Simulation summary

molybdenum disilicide (I4/mmm), free-standing (101) slab, 1.19 nm thick,, conduction along [010] at 300 K, partitioned by atomic-sphere projection weights, slab of 12 atomic layers cleaved to leave Si 0.99 Å above the underlying Mo plane on each face, ordered array of 7.4 N adatoms per nm² on the upper face by DFT-r2SCAN (remark: partly reconstructed from the ideal cut) -> relative contribution of adsorbed nitrogen to the ballistic conductance 3.5 %, layer-resolved ballistic conductance fraction (layer 1 from the top, Si plane) 0.9 %, layer-resolved ballistic conductance fraction (layer 2 from the top, Mo plane) 26.7 %, layer-resolved ballistic conductance fraction (layer 3 from the top, Si plane) 1.2 %, layer-resolved ballistic conductance fraction (layer 4 from the top, Si plane) 1.0 %, layer-resolved ballistic conductance fraction (layer 5 from the top, Mo plane) 9.6 %
purple plague (Fm-3m), free-standing (110) slab, 2.97 nm thick,, decomposed using atomic-sphere projections, conduction along [1-10] at 300 K, film of 14 atomic planes by DFT-r2SCAN -> relative contribution of atomic layer 7 from the top (aluminum and gold) to the ballistic conductance 6.8 %
molybdenum phosphide (P-6m2), free-standing [2-1-10] NW (diameter 1.91 nm), 64 atoms/cell, cell formula Mo32P32, 300 K, I ∥ wire axis, site-projected within atomic spheres by DFT-r2SCAN (remark: magnetic here, unlike the bulk, perhaps spuriously) -> proportion of the total ballistic conductance G_bal on atoms with reduced coordination 44.0 %
niobium phosphide (I4_1md), free-standing (100) slab, 0.67 nm thick,, 4 atomic planes, ordered array of 2.6 H adatoms per nm² on the upper surface, at 300 K, current flow in the [010] direction, resolved by projecting onto atom-centered spheres by DFT-r2SCAN -> relative contribution of adsorbed hydrogen to the ballistic conductance 0.1 %, relative contribution of atomic layer 1 from the top (niobium and phosphorus) to the ballistic conductance 29.2 %, relative contribution of atomic layer 2 from the top (niobium and phosphorus) to the ballistic conductance 20.2 %, relative contribution of atomic layer 3 from the top (niobium and phosphorus) to the ballistic conductance 20.9 %, relative contribution of atomic layer 4 from the top (niobium and phosphorus) to the ballistic conductance 29.6 %
niobium arsenide (I4_1md), free-standing (112) slab, 1.13 nm thick,, asymmetric slab of 10 atomic layers, ordered O adlayer of 3.2 atoms/nm² on the Nb-terminated top surface, T = 300 K, transport along [1-10], projected onto atomic spheres by DFT-r2SCAN (remark: magnetic here, unlike the bulk, perhaps spuriously; functionals differ widely on its moments; very sensitive to the Fermi level) -> relative contribution of adsorbed oxygen to the ballistic conductance 1.1 %, layer-resolved ballistic conductance fraction (layer 1 from the top, Nb plane) 23.3 %, layer-resolved ballistic conductance fraction (layer 2 from the top, As plane) 2.4 %, layer-resolved ballistic conductance fraction (layer 3 from the top, Nb plane) 14.7 %, layer-resolved ballistic conductance fraction (layer 4 from the top, As plane) 1.5 %, layer-resolved ballistic conductance fraction (layer 5 from the top, Nb plane) 11.0 %
cobalt disilicide (Fm-3m), free-standing (110) slab, 1.13 nm thick,, 6 atomic planes, ordered array of 5 Cl adatoms per nm² on the upper surface, at 300 K, current flow in the [1-10] direction, resolved by projecting onto atom-centered spheres by DFT-r2SCAN -> relative contribution of adsorbed chlorine to the ballistic conductance 1.2 %, relative contribution of atomic layer 1 from the top (cobalt and silicon) to the ballistic conductance 15.0 %, relative contribution of atomic layer 2 from the top (cobalt and silicon) to the ballistic conductance 15.6 %, relative contribution of atomic layer 3 from the top (cobalt and silicon) to the ballistic conductance 13.7 %, relative contribution of atomic layer 4 from the top (cobalt and silicon) to the ballistic conductance 15.6 %, relative contribution of atomic layer 5 from the top (cobalt and silicon) to the ballistic conductance 14.6 %
niobium (Im-3m), free-standing (111) slab, 1.82 nm thick,, decomposed using atomic-sphere projections, conduction along [10-1] at 300 K, film of 19 atomic planes by DFT-r2SCAN (remark: magnetic here, unlike the bulk, perhaps spuriously; functionals differ widely on its moments) -> proportion of the total ballistic conductance G_bal in atomic plane 1, counting from the top 4.8 %, proportion of the total ballistic conductance G_bal in atomic plane 2, counting from the top 4.7 %, proportion of the total ballistic conductance G_bal in atomic plane 3, counting from the top 3.5 %, proportion of the total ballistic conductance G_bal in atomic plane 4, counting from the top 4.6 %, proportion of the total ballistic conductance G_bal in atomic plane 5, counting from the top 4.6 %, proportion of the total ballistic conductance G_bal in atomic plane 6, counting from the top 5.3 %
Os2Al3 (I4/mmm), free-standing 1.76 nm thick (110) film, 8 atomic layers, 300 K, current along [1-10], by projection on atomic spheres by DFT-r2SCAN -> relative contribution of atomic layer 1 from the top (aluminum and osmium) to the ballistic conductance 22.6 %, relative contribution of atomic layer 2 from the top (aluminum and osmium) to the ballistic conductance 10.1 %, relative contribution of atomic layer 3 from the top (aluminum and osmium) to the ballistic conductance 8.3 %, relative contribution of atomic layer 4 from the top (aluminum and osmium) to the ballistic conductance 9.0 %
OsAl (Pm-3m), free-standing (110) slab, 4.03 nm thick,, decomposed using atomic-sphere projections, conduction along [001] at 300 K, film of 19 atomic planes by DFT-r2SCAN -> relative contribution of atomic layer 19 from the top (aluminum and osmium) to the ballistic conductance 6.5 %
Ni2Al3 (P-3m1), free-standing (11-20) slab, 1.2 nm thick,, decomposed using atomic-sphere projections, conduction along [0001] at 300 K, film of 6 atomic planes by DFT-r2SCAN -> relative contribution of atomic layer 1 from the top (aluminum and nickel) to the ballistic conductance 20.9 %, relative contribution of atomic layer 2 from the top (aluminum and nickel) to the ballistic conductance 16.3 %, relative contribution of atomic layer 3 from the top (aluminum and nickel) to the ballistic conductance 12.8 %